{"compound": "ordered Hf0.75Zr0.25O2", "space_group": "Pmm2", "system": "biaxially strained by +0.75% in the (100) plane", "method": "DFT-PBEsol", "E_strained − E_unstrained [meV atom⁻¹]": 0.989, "average in-plane stress (tensile positive) [GPa]": 2.243}
{"compound": "PdCuNi2Co2", "space_group": "P3m1", "method": "EAM (force field)", "volume [A^3/atom]": 12.0}
{"compound": "TiZrBa2O6", "space_group": "Fm-3m", "system": "+1.5% axial strain along [110] at fixed cross-section", "method": "DFT-PBE", "remark": "doubtful: the result may have an error that comes from the set-up or the analysis", "electron effective mass m* [mₑ]": 0.61}
{"compound": "AlGaIn2Se6", "space_group": "R3", "system": "-1% strain applied along the [11-20] axis", "method": "DFT-PBE", "lattice constant a [Å]": 6.758, "lattice parameter c [Å]": 18.39, "mass density [g/cm3]": 5.522, "mean nearest-neighbour distance [Å]": 2.602, "shortest bond length from In to its first coordination sphere [Å]": 2.691, "d_max from In to its first coordination shell [Å]": 2.943}
{"compound": "InNi4Er", "space_group": "F-43m", "method": "DFT-PBEsol", "volume [A^3/atom]": 13.8}
{"compound": "InAg", "space_group": "R-3m", "method": "SCAN", "N(E) within ~0.4 eV of EF [states/eV per atom]": 0.344}
{"compound": "ordered Ge0.5Si0.5O2", "space_group": "P2_1", "system": "+1.5% strain applied along the [100] axis", "method": "DFT-PBEsol", "d_max from O to its first coordination shell [Å]": 1.755, "average transverse strain [%]": -0.043}
{"compound": "Mg2GeSiO6", "space_group": "R3", "method": "HSE06@PBE", "computed Eg (direct) [eV]": 6.646}